Task: estimate the RPBE result for Co substituting for Ni at the (111) twin boundary in MnP-type NiSi (0.88 solute atoms per nm²) (remark: not checked against measurements; the solute's site lies off the boundary plane).
Answer: segregation energy from the same sort of site in bulk NiSi (negative if bound) at the most stable site 0.04 eV